Calculated properties

formula & symmetry & case & functional & result \\
\hline
SrMgAg (100) & P4/nmm & film 6.8 angstroms in thickness & r2SCAN+SOC & work function 2.97 eV \\
Mg$_{5}$ZnO$_{6}$ & P4/mmm & - & PBEsol+U & calculated widest gap near the Fermi level 3.364 eV; calculated gap between filled and empty levels 3.364 eV \\
AgCuAl$_{2}$S$_{4}$ & I-42m & In$_\text{Al}$, substituted fraction x = 1/8 & r²SCAN & calculated widest gap near the Fermi level 1.470 eV; calculated gap between filled and empty levels 1.470 eV \\
La$_{3}$Rh$_{2}$AgIn$_{3}$ & P-62m & - & r²SCAN & lattice constant a 7.657 Å; lattice constant c 4.247 Å; density 8.277 g/cm³; mean distance to the nearest neighbour 2.963 Å; shortest distance between two atoms 2.865 Å \\